Computed values

crystal  symmetry  observed  method  remark  enthalpy of formation [eV/atom]
Cd3In3Bi3SeS2  Cm, monoclinic  -  HSE06  -  -0.34
CsRbH2I4  I422  -  LDA  -  -1.10
Ba4PBr5  Immm, orthorhombic  -  r2SCAN+D3(BJ)-ATM+SOC  doubtful: it includes the strain energy of another functional's geometry  -2.37
AuNO2F6  P2/m, monoclinic  -  PBEsol+D3(BJ)  -  -0.81
sodium aluminum tin telluride NaAlSnTe4  I-4, tetragonal  -  PBEsol  -  -0.38
Ca2LaAl9  R-3m  -  LDA  -  -0.34
NbMnGa intermetallic  I4mm, tetragonal  -  RPA@r2SCAN  doubtful: it includes the strain energy of another functional's geometry  -0.15
Cd2SnSiP4  I-42m  -  MACE-MPA-0 (machine-learned potential)  -  -0.15
copper indium gallium sulfide Cu2InGaS4  I-4, tetragonal  -  PET-OMAD-S+D3(BJ) (machine-learned potential)  -  -0.61
Zn4SnSe5  I4/mmm  -  r2SCAN  -  -0.47
Ga4P3Bi  R3m, rhombohedral  -  LDA  doubtful: it includes the strain energy of another functional's geometry  -0.19
Ta2V3Ni  R-3m  -  r2SCAN+rVV10  -  -0.16
Bf-titanium monoboride  -  TiB (orthorhombic, Pnma): formation enthalpy = -160.2 kJ/mol (298 K)  PET-OMAD-S (machine-learned potential)  -  -0.89
ordered SrAs0.25P2.75  P1, triclinic  -  TM  -  -0.66
Na3Ca3AsSb2  P-62m  -  rVV10  -  -0.82
LaNbS4  I41/a  -  PET-OMAD-S (machine-learned potential)  -  -1.25